wurtzite ZnO, gold dopant on a zinc site, q = -1, Au displaced from the lattice site after relaxation | HSE06 (partly with r²SCAN force constants) + T-matrix (remark: not checked against measurements; the defect's scattering is probably a little low; a charged defect's resonance can depend on the cell's size) | first (lowest) phonon-scattering resonance frequency, from phase shifts, whether sharp or broad 1.7 THz
non-crystalline Ga-Zn oxide of metal composition Ga:Zn = 2:1, O atom (neighbours Ga at 1.93 Å (which has 4 O), Ga at 2.01 Å (4 O), Zn at 2.10 Å (4 O), Zn at 2.12 Å (4 O); 2.54 Å from the defect) at an O vacancy (charge +2; the missing O was bonded to 2 Ga and 1 Zn; nearest metals Ga at 2.0 Å, Ga at 2.4 Å, Zn at 2.9 Å, Ga at 3.0 Å and Zn at 3.7 Å) | DFT-r2SCAN (remark: such values missed their lab check; a learned potential made the glass; includes a lasting rearrangement of the glass) | C_Q(¹⁷O) 2.40 MHz | EFG tensor asymmetry 0.43
reaction Ru(dmbd)(CO)3* → Ru(CH3C(CH)C(CH2)CH3)(CO)3* + H* on Ru(0001) precovered with 10.1 H per nm², 1.59 nm² cell, dmbd: 2,3-dimethylbutadiene | harmonic transition-state theory on optB88-vdW//rev-vdW-DF2 (remark: the same calculation in rev-vdW-DF2 missed its lab check on clean surfaces' barriers; a ligand is bound by another atom than usual; the search may have missed a lower arrangement of the layer; may be too fast, as any rise to the separated fragments isn't counted) | log10 of the forward rate constant in s⁻¹ at 200 °C 6.8 | log10 of the forward rate constant in s⁻¹ at 300 °C 8.0 | log10 of the forward rate constant in s⁻¹ at 400 °C 8.8
Ir(CH2CHCH)* → Ir* + CH2CHCH* on the Ir(100) surface | harmonic transition-state theory on RPBE//rev-vdW-DF2 | log10 of the forward rate constant in s⁻¹ at 200 °C 5.8 | log10 of the forward rate constant in s⁻¹ at 300 °C 7.1 | log10 of the forward rate constant in s⁻¹ at 400 °C 7.9 | log10 of the reverse rate constant in s⁻¹ at 300 °C, per site at unit coverages 7.4